First-principles data

LC-ωPBE-D3(BJ)/SMD//B3LYP-D4 predicts that the aqueous cleavage of the Si-Ge bond of SiH2-Ge on an edge of a ten-atom cage cut from silicon and capped with H, as on a (100) face, with Si elsewhere (a cluster model of SiGe) by water (pure water, 3 explicit water molecules added, associative alternative to the lowest pathway identified) (remark: this method missed its lab check; rough, as a constrained structure stands in for a saddle; a structure keeps a stray imaginary mode; ωB97M-V's barriers for Ge and SiGe are far above those from measured etch rates) has a Gibbs free energy barrier at 25 °C (largest rise from the reactants or any preceding minimum) of 129.7 kJ mol⁻¹.
ωB97M-V/SMD//B3LYP-D4 predicts that the aqueous cleavage of the Si-O bond of Si(OH)3-OC2H5 (a cluster model of deposited SiO2) by water (pure water, 3 explicit water molecules added, associative alternative to the lowest pathway identified) (remark: this method missed its lab check) has a Gibbs free energy barrier at 25 °C (largest rise from the reactants or any preceding minimum) of 94.0 kJ mol⁻¹.
PBE0-D3(BJ)/SMD//B3LYP-D4 gives aqueous peracetic acid oxidation of Si–H in Si(SiH₃)F₂-H with HF present, a cluster model of Si (stepwise oxidation by 1 molar preassociated etchant with 3 added explicit waters) (remark: this method missed its lab check) a Gibbs free energy barrier at 25 °C (largest rise from the reactants or any preceding minimum) of 58.4 kJ mol⁻¹ and a common logarithm of the transition-state theory (TST) rate per bond per second with 1 molar pre-associated etchant at 25 °C of 2.6.
LC-ωPBE-D3(BJ)/SMD//B3LYP-D4 predicts that the aqueous scission of the Si-C bond in Si(OH)F₂-CH₂SiH₃, modelling SiC or SiCO, by a pair of HF molecules (associative reaction path, 1 M etchant as a preformed complex, 3 added explicit waters) (remark: this method missed its lab check; B3LYP-D4 and ωB97M-V disagree, so the saddle may be misplaced) has a Gibbs free energy barrier at 25 °C (largest rise from the reactants or any preceding minimum) of 142.0 kJ mol⁻¹ and a common logarithm of the transition-state theory (TST) rate per bond per second with 1 molar pre-associated etchant at 25 °C of -12.1.
DLPNO-CCSD(T)/CBS//B3LYP-D4 plus ωB97M-V/SMD solvation predicts that the aqueous oxidation of the Si-H bond of Si(SiH₃)₂(OH)-H (a cluster model of silicon) by H₂O₂ with HF (stepwise oxidation by 1 molar preassociated etchant with 3 added explicit waters) (remark: this method missed its lab check) has a Gibbs free energy barrier at 25 °C (largest rise from the reactants or any preceding minimum) of 113.2 kJ mol⁻¹ and a common logarithm of the transition-state theory (TST) rate per bond per second with 1 molar pre-associated etchant at 25 °C of -7.0.
ωB97M-V/SMD//B3LYP-D4 gives the acidic hydrolysis of Si(OH)₃-OH at the Si-O bond by H₃O⁺ in aqueous solution (4 additional explicit water molecules, 1 M etchant, associative mechanism) (remark: this method missed its lab check; probably too high, as the hydronium must stay beside the bond) a Gibbs free energy barrier at 25 °C (largest rise from the reactants or any preceding minimum) of 68.9 kJ mol⁻¹, a common logarithm of the transition-state theory (TST) rate per bond per second in 1 molar etchant at 25 °C of 0.7 and a log10 of the bimolecular Eyring rate constant per bond (L mol⁻¹ s⁻¹, 25 °C, dilute limit) of 0.7.
PBE0-D3(BJ)/SMD//B3LYP-D4 gives the rupture of the Si–N linkage of Si(NH₂)(OH)₂-N(SiH₃)₂, a molecular model of silicon nitride, by F⁻ together with NH₄⁺ in aqueous medium (associative reaction path, 1 M etchant as a preformed complex, 3 added explicit waters) (remark: this method missed its lab check; ωB97M-V's Si-N barriers are far below those from measured etch rates) a Gibbs free energy barrier at 25 °C (largest rise from the reactants or any preceding minimum) of 47.4 kJ mol⁻¹ and a common logarithm of the transition-state theory (TST) rate per bond per second with 1 molar pre-associated etchant at 25 °C of 4.5.
DLPNO-CCSD(T)/CBS//B3LYP-D4 plus ωB97M-V/SMD solvation gives Si-H bond oxidation by ClO⁻ in water (Si cluster model Si(SiH₃)₂F-H) (microsolvated by 3 additional H2O, c(etchant) = 1 mol/L, oxidation in multiple steps) (remark: this method missed its lab check; only the oxidant's O transfer was searched, and its Cl transfer may be much faster) a Gibbs free energy barrier at 25 °C (largest rise from the reactants or any preceding minimum) of 49.2 kJ mol⁻¹ and a common logarithm of the transition-state theory (TST) rate per bond per second in 1 molar etchant at 25 °C of 4.2.
PBE0-D3(BJ)/SMD//B3LYP-D4 predicts that the aqueous cleavage of the Si-N bond of Si(NHSiH3)(NH2)2-NH2 (a cluster model of silicon nitride) by water (helped by NH3) (3 further explicit waters, etchant at 1 mol/L, an alternative to the lowest path found, associative path) (remark: this method missed its lab check; ωB97M-V's Si-N barriers are far below those from measured etch rates) has a Gibbs free energy barrier at 25 °C (largest rise from the reactants or any preceding minimum) of 57.8 kJ mol⁻¹.
LC-ωPBE-D3(BJ)/SMD//B3LYP-D4 gives the oxidation of Ge(OH)F₂–SiH₃ (SiGe model cluster) at the Ge–Si bond by CH3COOOH(aq) (microsolvated by 3 additional H2O, c(etchant) = 1 mol/L, oxidation in multiple steps) (remark: this method missed its lab check; B3LYP-D4 and ωB97M-V disagree, so the saddle may be misplaced; ωB97M-V's barriers for Ge and SiGe are far above those from measured etch rates) an effective activation Gibbs energy at 25 °C (maximum rise above the lowest preceding minimum, reactants and off-path minima included) of 74.1 kJ mol⁻¹ and a common logarithm of the transition-state theory (TST) rate per bond per second in 1 molar etchant at 25 °C of -0.2.
ωB97M-V/SMD//B3LYP-D4 predicts that the aqueous oxidation of the Si-H bond of Si-H at a corner of a ten-atom cage cut from silicon and capped with H, as on a (111) face (a cluster model of silicon) by H2O2 with HF (concerted oxidation pathway, 3 extra explicit waters, 1 mol L⁻¹ pre-associated etchant) (remark: this method missed its lab check) has a Gibbs free energy barrier at 25 °C (largest rise from the reactants or any preceding minimum) of 144.7 kJ mol⁻¹ and a common logarithm of the transition-state theory (TST) rate per bond per second with 1 molar pre-associated etchant at 25 °C of -12.6.
ωB97M-V/SMD//B3LYP-D4 gives B-O bond breaking in the BSG model anion [BF₃-OSiH₃]⁻ by water in aqueous solution (model with 3 extra explicit waters, reacting directly in pure water without forming an adduct) (remark: this method missed its lab check) a Gibbs free energy barrier at 25 °C (largest rise from the reactants or any preceding minimum) of 158.0 kJ mol⁻¹ and a log₁₀(k_TST/s⁻¹) per bond (pure H₂O, 25 °C) of -14.9.